First-principles data

Within HSE, N on O's site in monoclinic ZrO2 in P21/c (charge 0, spin 1/2, on the O site with 3 Zr at a mean 2.09 Å, about C1 symmetry, nucleus: Zr with 6 O at 2.04 to 2.27 Å and 1 N at 2.20 Å, 2.2 Å from the atom with the most spin) (remark: this charge is never the stable one) is found to have a ⁹¹Zr nuclear quadrupole coupling constant (NQCC) of -28.9 MHz, an electric field gradient asymmetry parameter of 0.61, a net unpaired spin inside the atomic Voronoi polyhedron of -0.007 electrons, a net s-electron spin within the atom's projector augmented-wave sphere of -0.003 electrons, an integrated d spin density inside the atomic PAW sphere of -0.009 electrons and a f-orbital spin population in the atom's PAW sphere of 0.001 electrons.